First-principles data

DFT (PBEsol) predicts that Zn₃Te₂Se (Imm2) (temperature: 300) has a lattice thermal conductivity κl parallel to c at room temperature from Boltzmann transport calculations with the PBEsol functional of 10.83 W/m·K.